When the neutral rhodium vacancy in layered LiRhO2 in R-3m (28 atoms/cell) is calculated with v2-sregTM, the calculated max. energy gap near E_F is 1.317 eV and the calculated HOMO-LUMO gap is 0.433 eV.